TiNiPt2 (space group P4/mmm); DFT (r2SCAN); density ρ: 14.83 g/cm3; energy relative to the most stable decomposition products: -17 meV atom⁻¹; energy of cohesion: 6.00 eV atom⁻¹; D(E_F): 0.15 per eV per atom
As3Hf2Si (space group P-4m2); r2SCAN+rVV10; density ρ: 9.42 g/cm3; energy relative to the most stable decomposition products: -2 meV atom⁻¹; energy of cohesion: 5.39 eV atom⁻¹; D(E_F): 0.26 per eV per atom
sodium metathioantimonite (space group R-3m); r2SCAN+rVV10; density ρ: 3.87 g/cm3; energy of cohesion: 3.27 eV atom⁻¹ [lab value: NaSbS2 (β, NaCl type, high-temperature modification, Fm-3m): density = 3.54 g/cm³ (directly measured, not X-ray density)]
S32V17 (space group P1); DFT (r2SCAN); density ρ: 3.52 g/cm3; energy relative to the most stable decomposition products: 26 meV atom⁻¹; energy of cohesion: 4.61 eV atom⁻¹
BLiMgN2 (space group I-4m2); DFT (r2SCAN); density ρ: 1.85 g/cm3; energy relative to the most stable decomposition products: -17 meV atom⁻¹; energy of cohesion: 4.89 eV atom⁻¹ [lab value: BLiMgN2 (tetragonal): density = 1.81 g/cm³ (X-ray density)]
F8Ga3 (space group C2/c); DFT (r2SCAN); density ρ: 4.54 g/cm3; energy relative to the most stable decomposition products: 26 meV atom⁻¹; energy of cohesion: 4.16 eV atom⁻¹
O7Sr3Ti2 (space group P4/mmm); DFT (r2SCAN); density ρ: 5.05 g/cm3; energy relative to the most stable decomposition products: 0 meV atom⁻¹; energy of cohesion: 6.27 eV atom⁻¹
ordered Ba2Zr0.75Ti0.25Se0.5S3.5 (space group Cmmm); vdW-DF3-opt2; density ρ: 4.44 g/cm3; energy relative to the most stable decomposition products: 6 meV atom⁻¹